Calculated properties

PBEsol on r2SCAN geometries gives interstitial H (2.2 Å into the monoclinic HfO2(010) from the electrode's outer plane; nearest its centre are H at 0.0 Å, O at 1.0 Å and O at 2.0 Å) in a stack of monoclinic HfO2(010) between TiN(001) electrodes with 3.7 more O per nm² (remark: atoms' shifts narrowly missed their lab check; one small model of the interface) an initial-state O 1s binding-energy shift caused by the defect (one atom 1.0 Å from the defect's centre) of 0.84 eV, an initial-state O 1s binding-energy shift caused by the defect (one atom 2.0 Å from the defect's centre) of 0.22 eV, an initial-state O 1s binding-energy shift caused by the defect (one atom 2.5 Å from the defect's centre) of -0.07 eV, an initial-state Ti 2p binding-energy shift caused by the defect (one atom 2.5 Å from the defect's centre) of -0.15 eV, an initial-state O 1s binding-energy shift caused by the defect (one atom 2.6 Å from the defect's centre) of 0.00 eV and an initial-state Hf 4f binding-energy shift caused by the defect (one atom 2.6 Å from the defect's centre) of 0.36 eV.

PBEsol on HSE06 geometries predicts that interstitial H (charge -1; 4.5 Å into the monoclinic HfO2 from the interface; nearest its centre are H at 0.0 Å, Hf at 2.0 Å and Hf at 2.1 Å) in a stack of monoclinic HfO2(001) on amorphous SiO2 (remark: atoms' shifts narrowly missed their lab check; one small model of the interface) has an initial-state O 1s binding-energy shift caused by the defect (one atom 2.5 Å from the defect's centre, the lower in value of 2 sorts there) of -0.26 eV, an initial-state O 1s binding-energy shift caused by the defect (one atom 2.5 Å from the defect's centre, the higher in value of 2 sorts there) of -0.15 eV, an initial-state O 1s binding-energy shift caused by the defect (one atom 2.6 Å from the defect's centre) of -0.18 eV, an initial-state O 1s binding-energy shift caused by the defect (one atom 3.1 Å from the defect's centre) of -0.16 eV, an initial-state Hf 4f binding-energy shift caused by the defect (mean over 2 atoms 3.1 Å from the defect's centre) of -0.17 eV and an initial-state Hf 4f binding-energy shift caused by the defect (one atom 3.2 Å from the defect's centre) of -0.15 eV.

PBEsol on HSE06 geometries gives an O vacancy (charge 0; 2.2 Å into the amorphous SiO2 from the interface; nearest its centre are Si at 1.3 Å, Si at 1.4 Å and O at 2.2 Å) in a stack of Si(111)–SiO2 interface (remark: atoms' shifts narrowly missed their lab check; one small model of the interface) an initial-state O 1s binding-energy shift caused by the defect (mean over 2 atoms 2.6 Å from the defect's centre) of -0.09 eV, an initial-state O 1s binding-energy shift caused by the defect (one atom 2.7 Å from the defect's centre) of 0.12 eV, an initial-state Si 2p binding-energy shift caused by the defect (one atom 3.2 Å from the defect's centre, the lower in value of 2 sorts there) of -0.10 eV, an initial-state Si 2p binding-energy shift caused by the defect (one atom 3.2 Å from the defect's centre, the higher in value of 2 sorts there) of 0.06 eV, an initial-state O 1s binding-energy shift caused by the defect (one atom 3.3 Å from the defect's centre) of 0.00 eV and an initial-state Si 2p binding-energy shift caused by the defect (one atom 3.4 Å from the defect's centre) of 0.01 eV.

PBEsol on HSE06 geometries gives an O vacancy (charge 0; 4.4 Å into the amorphous SiO2 from the interface; nearest its centre are Si at 1.5 Å, Si at 1.5 Å and O at 2.5 Å) in a stack of amorphous InGaZnO4 with an amorphous SiO2 overlayer (model #2) (remark: atoms' shifts narrowly missed their lab check; one small model of the interface) an initial-state O 1s binding-energy shift caused by the defect (one atom 2.7 Å from the defect's centre, the higher in value of 2 sorts there) of 0.04 eV, an initial-state Si 2p binding-energy shift caused by the defect (one atom 3.1 Å from the defect's centre) of -0.01 eV, an initial-state O 1s binding-energy shift caused by the defect (one atom 3.2 Å from the defect's centre) of 0.05 eV, an initial-state O 1s binding-energy shift caused by the defect (one atom 3.3 Å from the defect's centre) of 0.01 eV, an initial-state O 1s binding-energy shift caused by the defect (one atom 3.4 Å from the defect's centre) of 0.05 eV and an initial-state O 1s binding-energy shift caused by the defect (one atom 3.5 Å from the defect's centre) of -0.01 eV.